DFT results

CoPd2Te2 [Ibam] by PBEsol => resistivity of a square wire of width 8 nm at room temperature, including spin-orbit coupling 29.3 micro-ohm cm
HfTiN2 [P6_3/mmc] by r2SCAN => heat of formation -1.90 eV per atom
Cu2CdGeTe2S2 [C2], temperature: 600, bands: hse06, carriers: holes, doping: 19 by strained cells' levels (r2SCAN, without spin-orbit coupling) => deformation potential constant for holes 2.2 eV
VSb3O7 [P-1] by PBEsol => total magnetic moment per atom 0.00 μB per atom
Y6Ni2Pt [Immm] by r2SCAN => bulk modulus 67 GPa
Dy3BiO3 [C2/m] by r2SCAN+rVV10 => crystallographic density Dx 9.53 g cm⁻³, energy above the convex hull of competing phases 21 meV per atom
Ag2MnGeSe4 [I-4] by HSE06 => calculated Eg^dir 1.51 eV, calculated band gap including spin-orbit coupling 1.46 eV
LiAlS2 [Pna21], (010) surface by r2SCAN => E_surf 0.65 J/m²
melilite-type Sr2ZnGe2O7 (101) surface by r2SCAN+rVV10 => E_vac − E_VBM 5.79 eV
LaTi4S8 [R-3m] by a learned potential, at 300 K with vibrations, on a structure that the potential relaxed and DFT didn't => volume at room temperature from a machine-learned potential including vibrational effects 21.49 Å^3/atom
Pd3Bi2S2 (211) surface [I2_13] by r2SCAN => E_surf 0.69 J/m²
Ca2ZnP2 [Cmc2_1] by ensemble Monte Carlo (on r2SCAN's valleys corrected by HSE06) => transient electron drift velocity averaged over the initial 50 nm at 100 kV/cm 2.17 10⁷ cm/s, electron drift velocity at 100 kV/cm 1.85 10⁷ cm/s
GeCl [R-3m] by r2SCAN+D4 => volume 28.3 Å^3/atom
Zn2Si2SbAs3 [C2] by strained cells' stresses (r2SCAN+rVV10) => P-wave modulus M as provided to AMSET 133 GPa
SrGeOSe2 [P2_12_12_1] by phonons at Γ and the response to a field (r2SCAN+rVV10) => relative permittivity εr (static, AMSET input) 11.0, effective polar optical phonon energy 19 meV
CsCl-type GdAu (110) surface by r2SCAN => vacuum work function 3.26 eV
Ba2Nb5O9 (001) surface [P4/mmm] by r2SCAN => E_surf 1.11 J/m²
InAl7As8 [F-43m] by HSE06 => calculated bandgap 2.06 eV
Zn4TeSe2S [I-42m] by HSE06 => calculated Eg^dir 2.47 eV
VMnB3 [Cmcm] by r2SCAN => maximum on-site magnetic moment 2.21 μ_B, magnetic polarization J 0.00 T, magnitude of the spin polarization at the Fermi level 0.00 %, energy by which FM order is favored over the best competing order -23 meV per magnetic atom
AgAu7 [Fm-3m] by r2SCAN => shear modulus μ 14 GPa, E-modulus 40 GPa
Ti4CrBi2 [I4/mcm] by r2SCAN+rVV10, with independent particles => film extinction coefficient at 365 nm 3.04, film n at 365 nm 3.16
KVO3 [Pbcm] by r2SCAN => bulk modulus 32 GPa [measured: bulk modulus = 84.7 GPa (single crystal, isothermal, linear P-V fit, single-crystal XRD)]
Y3Ge6N11 (110) surface [P4bm] by r2SCAN => E_vac − E_VBM 3.69 eV